Compound & Symmetry & Case & Functional & Remark & Result \\
\hline
low-cristobalite SiO2(101) carrying 4.9 single (Q³) SiOH groups per 100 Å² & - & reaction O-SiHCl2* + NH2 → O-SiCl2* + NH3 (hydrogen abstraction by a radical; following O-H* + SiHCl3 → O-SiHCl2* + HCl; the grafted Si is bonded to one O of the surface), simulation box cross-sectional area: 1.63 nm2 & HSE06-D3(BJ)//r2SCAN+rVV10 with a CCSD(T) cluster correction & not checked against measurements & E_rxn (non-interacting reactants to non-interacting products) -0.65 eV; pre-desorption reaction energy E_rxn (vs. separated reactants) -0.68 eV; volatile by-product desorption energy 0.03 eV \\
4H-SiC & P63mc & P on Si's site next to interstitial H, on the hexagonal site of Si, net spin 0 μB at charge +2 and 1 μB at charge +1, in a metastable form at charge +2 & HSE06 hybrid DFT & one charge is never the lowest (negative U); the pair isn't bound at some charges; such values missed their lab check & E(q = +2, R_eq of q = +1) − E(q = +2, R_eq of q = +2) 1.43 eV \\